At the PBEsol + Boltzmann transport with a constant mean free path level, L12 YPt$_3$ (space group Pm-3m, #221) (at the r2SCAN equilibrium geometry) (remark: not checked against measurements) shows a relative resistivity change in a transverse magnetic field (orbital effect, averaged over three axes, B times mean free path of 100 T nm) of 0.88 %, a relative resistivity change in a transverse magnetic field (orbital effect, averaged over three axes, B times mean free path of 1000 T nm) of 26 %, a longitudinal Lorentz-force magnetoresistance Δρ/ρ$_0$ (three-axis mean, B × mean free path = 100 T nm) of 0.63 % and a longitudinal Lorentz-force magnetoresistance Δρ/ρ$_0$ (three-axis mean, B × mean free path = 1000 T nm) of 27 %.
According to LAK + Boltzmann transport with a constant mean free path, monoclinic CuNbTe$_2$ (space group P2$_1$/m, #11) (r²SCAN geometry, b < a < c setting) (remark: not checked against measurements) has a relative resistivity change in a transverse magnetic field (orbital effect, averaged over three axes, B times mean free path of 100 T nm) of 2.0 %, a relative resistivity change in a transverse magnetic field (orbital effect, averaged over three axes, B times mean free path of 1000 T nm) of 54 %, a longitudinal Lorentz-force magnetoresistance Δρ/ρ$_0$ (three-axis mean, B × mean free path = 100 T nm) of 1.0 % and a longitudinal Lorentz-force magnetoresistance Δρ/ρ$_0$ (three-axis mean, B × mean free path = 1000 T nm) of 24 %.
At the LAK + Boltzmann transport with a constant mean free path level, C15 TiCr$_2$ (at the r2SCAN equilibrium geometry) (remark: not checked against measurements) shows a relative resistivity change in a transverse magnetic field (orbital effect, averaged over three axes, B times mean free path of 100 T nm) of 0.56 %, a relative resistivity change in a transverse magnetic field (orbital effect, averaged over three axes, B times mean free path of 1000 T nm) of 22 %, a longitudinal Lorentz-force magnetoresistance Δρ/ρ$_0$ (three-axis mean, B × mean free path = 100 T nm) of 0.087 % and a longitudinal Lorentz-force magnetoresistance Δρ/ρ$_0$ (three-axis mean, B × mean free path = 1000 T nm) of 3.5 %.
At the r2SCAN + spin-orbit coupling + Boltzmann transport with a constant mean free path level, orthorhombic Mg$_5$Tl$_2$ (space group Ibam, #72) (r²SCAN geometry, c < a < b setting) (remark: not checked against measurements) shows a relative resistivity change in a transverse magnetic field (orbital effect, averaged over three axes, B times mean free path of 100 T nm) of 3.5 %, a relative resistivity change in a transverse magnetic field (orbital effect, averaged over three axes, B times mean free path of 1000 T nm) of 72 %, a longitudinal Lorentz-force magnetoresistance Δρ/ρ$_0$ (three-axis mean, B × mean free path = 100 T nm) of 1.3 % and a longitudinal Lorentz-force magnetoresistance Δρ/ρ$_0$ (three-axis mean, B × mean free path = 1000 T nm) of 21 %.
At the r2SCAN + Boltzmann transport with a constant mean free path level, monoclinic CrP$_2$ (chromium diphosphide) (space group C2/m, #12) (r2SCAN-optimized geometry with lattice parameters b < c < a) (remark: not checked against measurements) shows a relative resistivity change in a transverse magnetic field (orbital effect, averaged over three axes, B times mean free path of 100 T nm) of 0.33 %, a relative resistivity change in a transverse magnetic field (orbital effect, averaged over three axes, B times mean free path of 1000 T nm) of 22 %, a longitudinal Lorentz-force magnetoresistance Δρ/ρ$_0$ (three-axis mean, B × mean free path = 100 T nm) of 0.12 % and a longitudinal Lorentz-force magnetoresistance Δρ/ρ$_0$ (three-axis mean, B × mean free path = 1000 T nm) of 5.4 %.
According to LAK + Boltzmann transport with a constant mean free path, orthorhombic Rh$_5$Si$_3$ (space group Pbam, #55) (r²SCAN geometry, c < a < b setting) (remark: not checked against measurements) has a relative resistivity change in a transverse magnetic field (orbital effect, averaged over three axes, B times mean free path of 100 T nm) of 2.8 %, a relative resistivity change in a transverse magnetic field (orbital effect, averaged over three axes, B times mean free path of 1000 T nm) of 59 %, a longitudinal Lorentz-force magnetoresistance Δρ/ρ$_0$ (three-axis mean, B × mean free path = 100 T nm) of 1.2 % and a longitudinal Lorentz-force magnetoresistance Δρ/ρ$_0$ (three-axis mean, B × mean free path = 1000 T nm) of 25 %.
According to r2SCAN + Boltzmann transport with a constant mean free path, orthorhombic Ba$_2$Cd$_3$Bi$_4$ (space group Cmce, #64) (DFT-r2SCAN optimised structure, a$_0$ < c$_0$ < b$_0$) (remark: not checked against measurements; without dispersion, so weakly bound layers or chains may lie too far apart) has a relative resistivity change in a transverse magnetic field (orbital effect, averaged over three axes, B times mean free path of 100 T nm) of 3.8 %, a relative resistivity change in a transverse magnetic field (orbital effect, averaged over three axes, B times mean free path of 1000 T nm) of 94 %, a longitudinal Lorentz-force magnetoresistance Δρ/ρ$_0$ (three-axis mean, B × mean free path = 100 T nm) of 2.2 % and a longitudinal Lorentz-force magnetoresistance Δρ/ρ$_0$ (three-axis mean, B × mean free path = 1000 T nm) of 35 %.
At the HSE06 + Boltzmann transport with a constant mean free path level, orthorhombic Pt$_2$NiGe (space group Fmmm, #69) (crystal structure from r²SCAN, cell edges a, b, c in order of increasing length) (remark: not checked against measurements) shows a relative resistivity change in a transverse magnetic field (orbital effect, averaged over three axes, B times mean free path of 100 T nm) of 3.5 %, a relative resistivity change in a transverse magnetic field (orbital effect, averaged over three axes, B times mean free path of 1000 T nm) of 97 %, a longitudinal Lorentz-force magnetoresistance Δρ/ρ$_0$ (three-axis mean, B × mean free path = 100 T nm) of 1.3 % and a longitudinal Lorentz-force magnetoresistance Δρ/ρ$_0$ (three-axis mean, B × mean free path = 1000 T nm) of 15 %.
At the r2SCAN + spin-orbit coupling + Boltzmann transport with a constant mean free path level, Heusler ScCu$_2$In (at the r2SCAN equilibrium geometry) (remark: not checked against measurements) shows a relative resistivity change in a transverse magnetic field (orbital effect, averaged over three axes, B times mean free path of 100 T nm) of 1.0 %, a relative resistivity change in a transverse magnetic field (orbital effect, averaged over three axes, B times mean free path of 1000 T nm) of 44 %, a longitudinal Lorentz-force magnetoresistance Δρ/ρ$_0$ (three-axis mean, B × mean free path = 100 T nm) of 0.55 % and a longitudinal Lorentz-force magnetoresistance Δρ/ρ$_0$ (three-axis mean, B × mean free path = 1000 T nm) of 9.4 %.
According to r2SCAN + spin-orbit coupling + Boltzmann transport with a constant mean free path, L10 NbIr (at the r2SCAN equilibrium geometry) (remark: not checked against measurements; the lattice has imaginary phonons at 295 K in one or more functionals) has a relative resistivity change in a transverse magnetic field (orbital effect, averaged over three axes, B times mean free path of 100 T nm) of 0.42 %, a relative resistivity change in a transverse magnetic field (orbital effect, averaged over three axes, B times mean free path of 1000 T nm) of 13 %, a longitudinal Lorentz-force magnetoresistance Δρ/ρ$_0$ (three-axis mean, B × mean free path = 100 T nm) of 0.14 % and a longitudinal Lorentz-force magnetoresistance Δρ/ρ$_0$ (three-axis mean, B × mean free path = 1000 T nm) of 5.6 %.
According to HSE06 + Boltzmann transport with a constant mean free path, C15 Au$_2$Pb (at the r2SCAN equilibrium geometry) (remark: not checked against measurements) has a relative resistivity change in a transverse magnetic field (orbital effect, averaged over three axes, B times mean free path of 100 T nm) of 6.3 %, a relative resistivity change in a transverse magnetic field (orbital effect, averaged over three axes, B times mean free path of 1000 T nm) of 210 %, a longitudinal Lorentz-force magnetoresistance Δρ/ρ$_0$ (three-axis mean, B × mean free path = 100 T nm) of 2.1 % and a longitudinal Lorentz-force magnetoresistance Δρ/ρ$_0$ (three-axis mean, B × mean free path = 1000 T nm) of 26 %.
At the HSE06 + Boltzmann transport with a constant mean free path level, LaMg2Pd (space group Cmcm) (r2SCAN structure, axes a < c < b) (remark: not checked against measurements) shows a relative resistivity change in a transverse magnetic field (orbital effect, averaged over three axes, B times mean free path of 100 T nm) of 4.2 %, a relative resistivity change in a transverse magnetic field (orbital effect, averaged over three axes, B times mean free path of 1000 T nm) of 95 %, a longitudinal Lorentz-force magnetoresistance Δρ/ρ$_0$ (three-axis mean, B × mean free path = 100 T nm) of 2.3 % and a longitudinal Lorentz-force magnetoresistance Δρ/ρ$_0$ (three-axis mean, B × mean free path = 1000 T nm) of 32 %.
At the HSE06 + Boltzmann transport with a constant mean free path level, trigonal Nb$_2$C (niobium hemicarbide) (space group P-3m1, #164) (at the r2SCAN equilibrium geometry) (remark: not checked against measurements; the lattice has imaginary phonons at 295 K in one or more functionals) shows a relative resistivity change in a transverse magnetic field (orbital effect, averaged over three axes, B times mean free path of 100 T nm) of 2.3 %, a relative resistivity change in a transverse magnetic field (orbital effect, averaged over three axes, B times mean free path of 1000 T nm) of 84 %, a longitudinal Lorentz-force magnetoresistance Δρ/ρ$_0$ (three-axis mean, B × mean free path = 100 T nm) of 1.6 % and a longitudinal Lorentz-force magnetoresistance Δρ/ρ$_0$ (three-axis mean, B × mean free path = 1000 T nm) of 47 %.
At the r2SCAN + spin-orbit coupling + Boltzmann transport with a constant mean free path level, BaGe3 (space group P63/mmc) (r2SCAN structure) (remark: not checked against measurements) shows a relative resistivity change in a transverse magnetic field (orbital effect, averaged over three axes, B times mean free path of 100 T nm) of 1.2 %, a relative resistivity change in a transverse magnetic field (orbital effect, averaged over three axes, B times mean free path of 1000 T nm) of 28 %, a longitudinal Lorentz-force magnetoresistance Δρ/ρ$_0$ (three-axis mean, B × mean free path = 100 T nm) of 0.57 % and a longitudinal Lorentz-force magnetoresistance Δρ/ρ$_0$ (three-axis mean, B × mean free path = 1000 T nm) of 12 %.
According to LAK + Boltzmann transport with a constant mean free path, tetragonal HfAg (space group P4/nmm, #129) (at the r2SCAN equilibrium geometry) (remark: not checked against measurements) has a relative resistivity change in a transverse magnetic field (orbital effect, averaged over three axes, B times mean free path of 100 T nm) of 0.79 %, a relative resistivity change in a transverse magnetic field (orbital effect, averaged over three axes, B times mean free path of 1000 T nm) of 24 %, a longitudinal Lorentz-force magnetoresistance Δρ/ρ$_0$ (three-axis mean, B × mean free path = 100 T nm) of 0.32 % and a longitudinal Lorentz-force magnetoresistance Δρ/ρ$_0$ (three-axis mean, B × mean free path = 1000 T nm) of 8.6 %.
At the r2SCAN + spin-orbit coupling + Boltzmann transport with a constant mean free path level, hexagonal CaCuBi (space group P6$_3$/mmc, #194) (at the r2SCAN equilibrium geometry) (remark: not checked against measurements; without dispersion, so weakly bound layers or chains may lie too far apart; its Fermi surface is small, so slight doping could change this greatly; it has a gap, or nearly one, in some functional, so may be no metal) shows a relative resistivity change in a transverse magnetic field (orbital effect, averaged over three axes, B times mean free path of 100 T nm) of 3.4 %, a relative resistivity change in a transverse magnetic field (orbital effect, averaged over three axes, B times mean free path of 1000 T nm) of 170 %, a longitudinal Lorentz-force magnetoresistance Δρ/ρ$_0$ (three-axis mean, B × mean free path = 100 T nm) of 0.72 % and a longitudinal Lorentz-force magnetoresistance Δρ/ρ$_0$ (three-axis mean, B × mean free path = 1000 T nm) of 10 %.
According to r2SCAN + Boltzmann transport with a constant mean free path, Chevrel-type CdMo$_6$S$_8$ (at the r2SCAN equilibrium geometry) (remark: not checked against measurements) has a relative resistivity change in a transverse magnetic field (orbital effect, averaged over three axes, B times mean free path of 100 T nm) of 1.4 %, a relative resistivity change in a transverse magnetic field (orbital effect, averaged over three axes, B times mean free path of 1000 T nm) of 35 %, a longitudinal Lorentz-force magnetoresistance Δρ/ρ$_0$ (three-axis mean, B × mean free path = 100 T nm) of 0.99 % and a longitudinal Lorentz-force magnetoresistance Δρ/ρ$_0$ (three-axis mean, B × mean free path = 1000 T nm) of 23 %.
According to r2SCAN + spin-orbit coupling + Boltzmann transport with a constant mean free path, tetragonal W$_2$B (tungsten hemiboride) (space group I4/mcm, #140) (at the r2SCAN equilibrium geometry) (remark: not checked against measurements; the lattice has imaginary phonons at 295 K in one or more functionals) has a relative resistivity change in a transverse magnetic field (orbital effect, averaged over three axes, B times mean free path of 100 T nm) of 1.1 %, a relative resistivity change in a transverse magnetic field (orbital effect, averaged over three axes, B times mean free path of 1000 T nm) of 35 %, a longitudinal Lorentz-force magnetoresistance Δρ/ρ$_0$ (three-axis mean, B × mean free path = 100 T nm) of 0.33 % and a longitudinal Lorentz-force magnetoresistance Δρ/ρ$_0$ (three-axis mean, B × mean free path = 1000 T nm) of 11 %.
According to r2SCAN + Boltzmann transport with a constant mean free path, orthorhombic Y$_2$Al (space group Pnma, #62) (r²SCAN geometry, b < a < c setting) (remark: not checked against measurements) has a relative resistivity change in a transverse magnetic field (orbital effect, averaged over three axes, B times mean free path of 100 T nm) of 1.7 %, a relative resistivity change in a transverse magnetic field (orbital effect, averaged over three axes, B times mean free path of 1000 T nm) of 43 %, a longitudinal Lorentz-force magnetoresistance Δρ/ρ$_0$ (three-axis mean, B × mean free path = 100 T nm) of 0.62 % and a longitudinal Lorentz-force magnetoresistance Δρ/ρ$_0$ (three-axis mean, B × mean free path = 1000 T nm) of 9.2 %.
At the r2SCAN + Boltzmann transport with a constant mean free path level, LaAuBi2 (space group P4/nmm) (r2SCAN structure) (remark: not checked against measurements; without dispersion, so weakly bound layers or chains may lie too far apart) shows a relative resistivity change in a transverse magnetic field (orbital effect, averaged over three axes, B times mean free path of 100 T nm) of 3.3 %, a relative resistivity change in a transverse magnetic field (orbital effect, averaged over three axes, B times mean free path of 1000 T nm) of 83 %, a longitudinal Lorentz-force magnetoresistance Δρ/ρ$_0$ (three-axis mean, B × mean free path = 100 T nm) of 1.5 % and a longitudinal Lorentz-force magnetoresistance Δρ/ρ$_0$ (three-axis mean, B × mean free path = 1000 T nm) of 23 %.
At the HSE06 + Boltzmann transport with a constant mean free path level, orthorhombic Pt$_3$Si (space group Pnma, #62) (r²SCAN geometry, c < a < b setting) (remark: not checked against measurements) shows a relative resistivity change in a transverse magnetic field (orbital effect, averaged over three axes, B times mean free path of 100 T nm) of 4.5 %, a relative resistivity change in a transverse magnetic field (orbital effect, averaged over three axes, B times mean free path of 1000 T nm) of 100 %, a longitudinal Lorentz-force magnetoresistance Δρ/ρ$_0$ (three-axis mean, B × mean free path = 100 T nm) of 2.8 % and a longitudinal Lorentz-force magnetoresistance Δρ/ρ$_0$ (three-axis mean, B × mean free path = 1000 T nm) of 42 %.
According to LAK + Boltzmann transport with a constant mean free path, orthorhombic Lu$_2$Ni$_3$Si$_5$ (space group Ibam, #72) (r²SCAN geometry, c < a < b setting) (remark: not checked against measurements) has a relative resistivity change in a transverse magnetic field (orbital effect, averaged over three axes, B times mean free path of 100 T nm) of 4.3 %, a relative resistivity change in a transverse magnetic field (orbital effect, averaged over three axes, B times mean free path of 1000 T nm) of 95 %, a longitudinal Lorentz-force magnetoresistance Δρ/ρ$_0$ (three-axis mean, B × mean free path = 100 T nm) of 2.1 % and a longitudinal Lorentz-force magnetoresistance Δρ/ρ$_0$ (three-axis mean, B × mean free path = 1000 T nm) of 34 %.
According to r2SCAN + spin-orbit coupling + Boltzmann transport with a constant mean free path, β-Mn-type Mo$_3$Al$_2$C (at the r2SCAN equilibrium geometry) (remark: not checked against measurements) has a relative resistivity change in a transverse magnetic field (orbital effect, averaged over three axes, B times mean free path of 100 T nm) of 4.9 %, a relative resistivity change in a transverse magnetic field (orbital effect, averaged over three axes, B times mean free path of 1000 T nm) of 110 %, a longitudinal Lorentz-force magnetoresistance Δρ/ρ$_0$ (three-axis mean, B × mean free path = 100 T nm) of 2.1 % and a longitudinal Lorentz-force magnetoresistance Δρ/ρ$_0$ (three-axis mean, B × mean free path = 1000 T nm) of 27 %.
According to r2SCAN + spin-orbit coupling + Boltzmann transport with a constant mean free path, HfPtAl (space group P-62c) (r2SCAN structure) (remark: not checked against measurements) has a relative resistivity change in a transverse magnetic field (orbital effect, averaged over three axes, B times mean free path of 100 T nm) of 2.4 %, a relative resistivity change in a transverse magnetic field (orbital effect, averaged over three axes, B times mean free path of 1000 T nm) of 66 %, a longitudinal Lorentz-force magnetoresistance Δρ/ρ$_0$ (three-axis mean, B × mean free path = 100 T nm) of 0.95 % and a longitudinal Lorentz-force magnetoresistance Δρ/ρ$_0$ (three-axis mean, B × mean free path = 1000 T nm) of 17 %.
At the PBEsol + Boltzmann transport with a constant mean free path level, YGa6 (space group P4/nbm) (r2SCAN structure) (remark: not checked against measurements) shows a relative resistivity change in a transverse magnetic field (orbital effect, averaged over three axes, B times mean free path of 100 T nm) of 4.0 %, a relative resistivity change in a transverse magnetic field (orbital effect, averaged over three axes, B times mean free path of 1000 T nm) of 110 %, a longitudinal Lorentz-force magnetoresistance Δρ/ρ$_0$ (three-axis mean, B × mean free path = 100 T nm) of 0.60 % and a longitudinal Lorentz-force magnetoresistance Δρ/ρ$_0$ (three-axis mean, B × mean free path = 1000 T nm) of 7.4 %.
According to LAK + Boltzmann transport with a constant mean free path, face-centered cubic elemental lead (at the r2SCAN equilibrium geometry) (remark: not checked against measurements) has a relative resistivity change in a transverse magnetic field (orbital effect, averaged over three axes, B times mean free path of 100 T nm) of 0.28 %, a relative resistivity change in a transverse magnetic field (orbital effect, averaged over three axes, B times mean free path of 1000 T nm) of 16 %, a longitudinal Lorentz-force magnetoresistance Δρ/ρ$_0$ (three-axis mean, B × mean free path = 100 T nm) of 0.17 % and a longitudinal Lorentz-force magnetoresistance Δρ/ρ$_0$ (three-axis mean, B × mean free path = 1000 T nm) of 11 %.
According to r2SCAN + Boltzmann transport with a constant mean free path, hexagonal SrZnSi (space group P6$_3$/mmc, #194) (at the r2SCAN equilibrium geometry) (remark: not checked against measurements) has a relative resistivity change in a transverse magnetic field (orbital effect, averaged over three axes, B times mean free path of 100 T nm) of 1.6 %, a relative resistivity change in a transverse magnetic field (orbital effect, averaged over three axes, B times mean free path of 1000 T nm) of 77 %, a longitudinal Lorentz-force magnetoresistance Δρ/ρ$_0$ (three-axis mean, B × mean free path = 100 T nm) of 0.061 % and a longitudinal Lorentz-force magnetoresistance Δρ/ρ$_0$ (three-axis mean, B × mean free path = 1000 T nm) of 1.6 %.
At the HSE06 + Boltzmann transport with a constant mean free path level, monoclinic Li$_4$Ba$_3$Sn$_8$ (space group C2/m, #12) (r2SCAN-optimized geometry with lattice parameters b < c < a) (remark: not checked against measurements) shows a relative resistivity change in a transverse magnetic field (orbital effect, averaged over three axes, B times mean free path of 100 T nm) of 2.6 %, a relative resistivity change in a transverse magnetic field (orbital effect, averaged over three axes, B times mean free path of 1000 T nm) of 98 %, a longitudinal Lorentz-force magnetoresistance Δρ/ρ$_0$ (three-axis mean, B × mean free path = 100 T nm) of 1.0 % and a longitudinal Lorentz-force magnetoresistance Δρ/ρ$_0$ (three-axis mean, B × mean free path = 1000 T nm) of 20 %.
At the LAK + Boltzmann transport with a constant mean free path level, YRu2Ge2 (space group I4/mmm) (r2SCAN structure) (remark: not checked against measurements) shows a relative resistivity change in a transverse magnetic field (orbital effect, averaged over three axes, B times mean free path of 100 T nm) of 0.40 %, a relative resistivity change in a transverse magnetic field (orbital effect, averaged over three axes, B times mean free path of 1000 T nm) of 16 %, a longitudinal Lorentz-force magnetoresistance Δρ/ρ$_0$ (three-axis mean, B × mean free path = 100 T nm) of 0.14 % and a longitudinal Lorentz-force magnetoresistance Δρ/ρ$_0$ (three-axis mean, B × mean free path = 1000 T nm) of 5.6 %.
At the r2SCAN + Boltzmann transport with a constant mean free path level, Ca2Zn3Sn6 (space group Cmcm) (r2SCAN structure, axes c < a < b) (remark: not checked against measurements) shows a relative resistivity change in a transverse magnetic field (orbital effect, averaged over three axes, B times mean free path of 100 T nm) of 9.9 %, a relative resistivity change in a transverse magnetic field (orbital effect, averaged over three axes, B times mean free path of 1000 T nm) of 190 %, a longitudinal Lorentz-force magnetoresistance Δρ/ρ$_0$ (three-axis mean, B × mean free path = 100 T nm) of 4.4 % and a longitudinal Lorentz-force magnetoresistance Δρ/ρ$_0$ (three-axis mean, B × mean free path = 1000 T nm) of 53 %.
According to r2SCAN + Boltzmann transport with a constant mean free path, cubic HfSn (space group P2$_1$3, #198) (at the r2SCAN equilibrium geometry) (remark: not checked against measurements; the lattice has imaginary phonons at 295 K in one or more functionals) has a relative resistivity change in a transverse magnetic field (orbital effect, averaged over three axes, B times mean free path of 100 T nm) of 0.88 %, a relative resistivity change in a transverse magnetic field (orbital effect, averaged over three axes, B times mean free path of 1000 T nm) of 37 %, a longitudinal Lorentz-force magnetoresistance Δρ/ρ$_0$ (three-axis mean, B × mean free path = 100 T nm) of 0.55 % and a longitudinal Lorentz-force magnetoresistance Δρ/ρ$_0$ (three-axis mean, B × mean free path = 1000 T nm) of 18 %.
According to PBEsol + Boltzmann transport with a constant mean free path, hexagonal Ru$_2$B$_3$ (space group P6$_3$/mmc, #194) (at the r2SCAN equilibrium geometry) (remark: not checked against measurements) has a relative resistivity change in a transverse magnetic field (orbital effect, averaged over three axes, B times mean free path of 100 T nm) of 0.29 %, a relative resistivity change in a transverse magnetic field (orbital effect, averaged over three axes, B times mean free path of 1000 T nm) of 14 %, a longitudinal Lorentz-force magnetoresistance Δρ/ρ$_0$ (three-axis mean, B × mean free path = 100 T nm) of 0.028 % and a longitudinal Lorentz-force magnetoresistance Δρ/ρ$_0$ (three-axis mean, B × mean free path = 1000 T nm) of 1.1 %.